| Crystal | System | Method | Remark | Height of the film's outermost O atom relative to its last cation plane [angstrom] |
|---|---|---|---|---|
| shorted metal-ferroelectric-metal structure of Pca2_1 Hf0.5Zr0.5O2(001) with W(110) as top and bottom electrodes | 8 cation planes thick, ordered alloy, bcc W strained to fit the film, abrupt single-domain model, polarization counted from cubic fluorite, with 1/2 O added and 1/2 H added for each outermost cation at its top interface, polarized away from the top interface, at the interface that the polarization points away from | r2SCAN+rVV10 | not checked against measurements | 1.83 |
| a shorted capacitor of wurtzite Al0.67Sc0.33N (0001) between Al(111) electrodes | 8 cation planes thick, ordered alloy with zigzag chains of the rarer cation, fcc Al strained to fit the film, abrupt single-domain model, with 1/3 O added for each outermost cation at its top interface, polarized toward the top interface, at the interface that the polarization points toward | r2SCAN+rVV10 | not checked against measurements; an electrode reconstructed | 1.83 |
| a shorted capacitor of polar (Pca21) Hf0.5Zr0.5O2 (001) between Mo(110) electrodes | 8 cation planes thick, ordered alloy, bcc Mo strained to fit the film, abrupt single-domain model, polarization counted from cubic fluorite, with 1/2 H added for each outermost cation at its top interface, polarized away from the top interface, at the interface that the polarization points away from | r2SCAN+rVV10 | not checked against measurements | 1.50 |
| a shorted capacitor of polar (Pca21) Hf0.5Zr0.5O2 (111) between Ru(0001) electrodes | 6 cation planes thick, ordered alloy, hcp Ru strained to fit the film, abrupt single-domain model, polarization counted from cubic fluorite, with 1/2 O removed and 1/2 F added for each outermost cation at its top interface, polarized away from the top interface, at the interface that the polarization points away from | r2SCAN+rVV10 | not checked against measurements | 0.80 |
| (001)-oriented polar orthorhombic Hf0.5Zr0.5O2 (space group Pca2_1) between short-circuited titanium-terminated TiN(111) electrodes | 8 cation planes thick, ordered alloy, rock-salt TiN strained to fit the film, abrupt single-domain model, polarization counted from cubic fluorite, with 1/2 F added for each outermost cation at its top interface, polarized toward the top interface, at the interface that the polarization points toward | r2SCAN+rVV10 | not checked against measurements; the film reconstructed here | 1.47 |